Crystal & Symmetry & Case & Theory & Result \\
\hline
sodium lithium rhodium chloride (Na2LiRhCl6) & R3, no. 146 & neutral antisite rhodium on the sodium sublattice (site 2 of 2), 30-atom host supercell & optB88-vdW & theoretical widest gap near the Fermi level 0.420 eV; theoretical gap between filled and empty levels 0.420 eV \\
Pd-Pt-Sn compound Pd2PtSn2 & Cmc21, no. 36 & (100) surface plane, d_slab = 4.3 Å & LDA & work function 4.71 eV \\
Pd2AsTe (100) surface & P21/c, no. 14 & d_slab = 8.1 Å & PBEsol & surface energy 0.40 J/m2 \\
francium cesium copper bromide (Fr3CsCuBr3) & Amm2, no. 38 & - & PBEsol & mean electronic relative permittivity 3.206; long-wavelength refractive index (mean over directions) 1.791 \\